Calculated properties

1. TiOsRuSi (space group F-43m), B substituting for Si, 1 in 8: GGA-PBEsol energy of substitution 2.83 eV